Computed values

We ran HSE on UCaBa2O6 (space group #225) and found that its theoretical energy band gap is 4.16 eV.
When PdK2P2 (space group #63) is calculated with HSE, the theoretical energy band gap is 0.00 eV.
We ran r²SCAN on Ta2Mn2O9 (space group #1) (remark: the magnetic order is undecided) and found that its net magnetic moment μ is 0.46 μB/atom.
When LaFeNiAs2 (space group I-4m2) is calculated with r²SCAN, the average volume per atom is 18.2 Å3/atom.
When CrLiPO4 (space group #43) is calculated with r2SCAN+U+rVV10, the average volume per atom is 10.4 Å3/atom.
When NbSeI (space group #216) is calculated with HSE, the theoretical minimum direct band gap is 1.22 eV.
When EuSO4 (space group #11) is calculated with HSE, the bandgap calculated with the HSE06 hybrid functional is 4.23 eV.
When RhNiBa2O6 (space group #225) is calculated with r2SCAN+U, the magnetization is 0.45 T.
When CrVH4 (space group #123) is calculated with r²SCAN, the net magnetic moment μ is 0.00 μB/atom.
When Be3P4O13 (space group #1) is calculated with r²SCAN, the high-frequency dielectric constant ε∞ (r2SCAN) is 2.32.
When WCl4 (space group #65) is calculated with r²SCAN, the net magnetic moment μ is 0.00 μB/atom.
When H3IO2 (space group Cm) is calculated with r2SCAN+D4, the ΔEf is -0.77 eV atom⁻¹.
When MnLiN (space group #129) is calculated with r²SCAN, the maximum local moment m_max is 3.37 μ_B, the magnetization is 0.00 T and the ferromagnetic stabilization energy relative to the lowest competing magnetic order is -733 meV per magnetic atom.
When Mn2FeCl6 (space group P42/mnm) (transition: Néel) is calculated with r2SCAN+U fit to orders, the molecular-field Néel point (fit to ordered spin states) is 122 K, the Weiss temperature θ from a fit to spin-configuration energies is -119 K, the magnon band width W_mag (fit to spin configurations) is 16 meV and the magnon velocity from energy mapping is 5.7 km/s.
We ran GGA-PBE on Co2MnB (space group #225) and found that its maximum local moment m_max is 2.37 μ_B, its magnetization is 1.22 T, its abs(P(EF)) is 88 % and its ferromagnetic stabilization energy relative to the lowest competing magnetic order is 88 meV per magnetic atom.
When CsCr2F6 (space group C2) is calculated with PBE+U, the ΔEf is -3.02 eV atom⁻¹.
When Cs2GeI4Cl2 (space group #139) is calculated with HSE, the theoretical energy band gap is 0.60 eV.
We ran r²SCAN on Na3VCl6 (space group P21/c) and found that its D_calc is 2.46 g/cm3, its decomposition energy (negative if stable) is 8 meV per atom and its cohesive energy per atom is 3.47 eV atom⁻¹.
When AuCuCs2Se6 (space group #5) (gap: HSE06, wavelength: 589, thickness: 500) is calculated with r2SCAN+rVV10, the theoretical Kane energy EP of the lowest direct interband transition is 0.29 eV.
We ran r2SCAN+D4 on CdF2·2H2O (space group #12) and found that its average volume per atom is 9.7 Å3/atom.
When CsSn2Br4Cl (space group I4/mcm) is calculated with r2SCAN+rVV10, the ΔEf is -1.25 eV atom⁻¹.
When Al2Ni2Er3Si2 (space group #38) is calculated with r²SCAN, the decomposition energy (negative if stable) is 26 meV per atom and the N(EF) is 0.32 per eV per atom.
When La2BaO4 (space group #194) is calculated with r²SCAN, the ΔEf is -3.42 eV atom⁻¹.
When PdNi (space group #141) is calculated with GGA-PBE, the maximum local moment m_max is 0.84 μ_B, the magnetization is 0.47 T, the abs(P(EF)) is 80 % and the ferromagnetic stabilization energy relative to the lowest competing magnetic order is 68 meV per magnetic atom.